- titanium at the Σ9 (114)[11̄0] symmetric tilt grain boundary in bcc tungsten, W substitutional site, 2.7 Å off the boundary plane, 1 solute/0.85 nm²: r2SCAN (remark: this method missed its lab check) solute segregation energy, referenced to a substitutional site in bulk W (negative values favour segregation) 0.13 eV